## Ba2InPd6Sb [R-3m]
r2SCAN results
indium 5p occupation number per atom: 2.2
centroid of the occupied In 5p PDOS (E_F = 0): -2.25 eV
antimony 5s occupation number per atom: 1.5
centroid of the occupied Sb 5s PDOS (E_F = 0): -10.15 eV
antimony 5p occupation number per atom: 3.7
centroid of the occupied Sb 5p PDOS (E_F = 0): -3.18 eV

## CHf2Zn2 [R-3m]
r2SCAN results
(ρλ)_max (worst transport axis): 41.9 ×10⁻¹⁶ Ω m²

## Br6Cs2InPu [P2_1/c]
r²SCAN+U results
mean Bader charge on cesium atoms: 0.87 e
mean Bader charge on indium atoms: 0.76 e
mean Bader charge on plutonium atoms: 1.93 e
mean Bader charge on bromine atoms: -0.74 e

## C2NO3Ti6 [C2/m]
r2SCAN results
width of the hyperbolic region: 0.69 eV
average interband ε₂ between 800 and 2500 nm: 11

## AgCeFr2I6 [Fm-3m]
r²SCAN+U shifted to the HSE06 gap results
lowest photon energy with direct absorption coefficient α_dir ≥ 10 μm⁻¹: 5.50 eV
α_direct at λ = 589 nm: 0.00 per μm
ideal solar cell efficiency for a 0.5 μm thick absorber with direct absorption only: 0.0 %

## HfNiSi2Ta [C2/m]
r2SCAN results
V_zz(Hf): -9.35 ×10²¹ V/m²
EFG asymmetry parameter η at the Hf site: 0.12
magnitude of C_Q(Hf): 762 MHz
highest ν_NQR(Hf): 163 MHz
V_zz(Ta): 12.4 ×10²¹ V/m²
EFG asymmetry parameter η at the Ta site: 0.78

## GaPd9Zr2 [P4/mmm]
r2SCAN results
magnitude of C_Q(Ga): 0.358 MHz
highest ν_NQR(Ga): 0.179 MHz

## GeTiV [I4/mmm]
r2SCAN results
450 nm reflectance: 53 %
550 nm reflectance: 53 %
633 nm reflectance: 56 %
650 nm reflectance: 57 %

## F6K2Ta [P4_2/mnm]
r2SCAN results
SOC-corrected cohesive energy: 4.83 eV per atom

## PtSrZn2 [R3m]
r2SCAN results
perceptual lightness L*: 82
colour parameter a*: -2
CIELAB b*: 13
C*: 13

## SbTa4 [I4/m]
r2SCAN results
Ta–Ta nearest-neighbor distance: 2.84 Å
closest Ta–Sb contact distance: 2.95 Å

## Rh3VZn2 [P4/mmm]
r2SCAN results
reflectance dip wavelength: 700 nm
reflectance at the dip minimum: 55 %

## FeSnY4 [P-1]
r2SCAN results
magnetization M: 0.2 μ_B/atom

## BeF6KSc [P2_1/m]
r2SCAN results
E_above_hull: 0.0 meV per atom
atomization energy per atom: 5.33 eV per atom
density ρ: 3.25 g/cm3

## BaBiSb [P21/m]
r²SCAN+rVV10 results
real relative permittivity (n² − k²) at 633 nm: 9.0
dielectric loss factor ε″ at 633 nm wavelength: 18

## LaPt3Si [I4mm]
r2SCAN results
mean atomic volume: 19 Å³ per atom

## AcAlTeO6 [P-31c]
r2SCAN results
formation energy per atom: -2.6 eV per atom

## Y2Fe2B2C [C2/m]
r2SCAN results
yttrium 4d occupation number per atom: 2.0
iron 3d occupation number per atom: 6.8
centroid of the occupied Fe 3d PDOS (E_F = 0): -2.34 eV
boron 2p occupation number per atom: 2.5
centroid of the occupied B 2p PDOS (E_F = 0): -2.79 eV
carbon 2p occupation number per atom: 3.2

## Ga8MgZn2 [C2/m]
r2SCAN results
abs. cross section per particle volume (small sphere in water, 400–700 nm): 3.2 μm²/μm³
abs. cross section per particle volume (small sphere in water, 700–1350 nm): 0.86 μm²/μm³

## BInLa3 [Pm-3m]
r2SCAN results
real relative permittivity (n² − k²) at 633 nm: -1.5
dielectric loss factor ε″ at 633 nm wavelength: 20

## TiNb2Pd8 [C2/m]
r2SCAN results
abs. cross section per particle volume (small sphere in water, 400–700 nm): 9.2 μm²/μm³
abs. cross section per particle volume (small sphere in water, 700–1350 nm): 3.8 μm²/μm³

## C16H12N2O4PbS [P-1]
r²SCAN+rVV10 shifted to the HSE06 gap results
refractive index n (λ → ∞): 1.91
high-frequency relative permittivity: 3.67
real part of the complex refractive index at 589 nm: 1.99
long-wavelength birefringence: 0.413
birefringence Δn at 589 nm: 0.489
Abbe number V_d: 16

## AuCuPSr [P4/nmm]
r2SCAN results
Drude plasma frequency: 4.49 eV
RMS Fermi velocity: 6.32 ×10⁵ m/s
resistivity–mean free path product (ρλ): 19.0 ×10⁻¹⁶ Ω m²
lowest plasma frequency ω_p: 1.60 eV
maximum plasma energy ħω_p: 5.38 eV
resistivity × MFP along the best axis: 13.5 ×10⁻¹⁶ Ω m²

## F8FrNp2 [C2/m]
r²SCAN+U results
closest Np–F contact distance: 2.33 Å
closest Fr–F contact distance: 3.05 Å